DFT results

Formula	Symmetry	Method	Remark	Result
Zr₃Fe₄Si₄	#71	r²SCAN	-	elastic constant C44 67.1 GPa; elastic constant C55 102 GPa; elastic constant C66 116 GPa
ZrMnAs₂	#129	r²SCAN	-	elastic constant C11 178 GPa; elastic constant C12 90.8 GPa; elastic constant C13 68.9 GPa; elastic constant C33 175 GPa; elastic constant C44 67.0 GPa; elastic constant C66 76.4 GPa
Co3Ir2	C2/m	r²SCAN	-	elastic constant C46 -5.1 GPa
BaLaInS4	P21/m	r²SCAN+rVV10	elastically unstable	elastic constant C46 -8.7 GPa
Rb2HgSnSe4	I-42m	r²SCAN+rVV10	-	elastic constant C11 42.5 GPa; elastic constant C12 12.8 GPa; elastic constant C13 11.2 GPa; elastic constant C33 68.0 GPa; elastic constant C44 11.6 GPa; elastic constant C66 10.6 GPa
Y₂IrCuC	#123	r²SCAN	-	elastic constant C11 220 GPa; elastic constant C12 37.3 GPa; elastic constant C13 49.8 GPa; elastic constant C33 472 GPa; elastic constant C44 38.3 GPa; elastic constant C66 40.9 GPa
La₂Ag₃InAl₄	#115	r²SCAN	-	elastic constant C11 142 GPa; elastic constant C12 32.7 GPa; elastic constant C13 62.5 GPa; elastic constant C33 115 GPa; elastic constant C44 50.6 GPa; elastic constant C66 36.3 GPa
Sr13Ca2	P-1	r²SCAN	-	elastic constant C44 4.8 GPa; elastic constant C55 6.9 GPa; elastic constant C66 4.6 GPa; elastic constant C14 -0.1 GPa; elastic constant C15 0.1 GPa; elastic constant C16 -3.2 GPa
Ba₈RhAu₂	#12	r²SCAN+rVV10	-	elastic constant C46 -2.6 GPa
Hf₃Si	#223	r²SCAN	-	elastic constant C11 244 GPa; elastic constant C12 62.1 GPa; elastic constant C44 43.1 GPa
NbIr₃In₂	#123	r²SCAN	-	elastic constant C11 329 GPa; elastic constant C12 143 GPa; elastic constant C13 166 GPa; elastic constant C33 298 GPa; elastic constant C44 100 GPa; elastic constant C66 75.0 GPa
CuFe₂Rh₃S₈	#160	r²SCAN	-	elastic constant C11 181 GPa; elastic constant C12 82.2 GPa; elastic constant C13 71.2 GPa; elastic constant C33 148 GPa; elastic constant C44 44.3 GPa; elastic constant C14 0.8 GPa
BaSrBi2O6	P21	r²SCAN	-	elastic constant C46 -3.7 GPa
Zr₃Fe₇B₂	#166	r²SCAN	-	elastic constant C11 267 GPa; elastic constant C12 76.2 GPa; elastic constant C13 111 GPa; elastic constant C33 276 GPa; elastic constant C44 84.3 GPa; elastic constant C14 6.3 GPa
GaAl3Sb4	P-43m	r²SCAN+rVV10	-	elastic constant C11 87.3 GPa; elastic constant C12 41.7 GPa; elastic constant C44 41.7 GPa
LiCa₂SiN₃	#14	r²SCAN	-	elastic constant C46 -9.6 GPa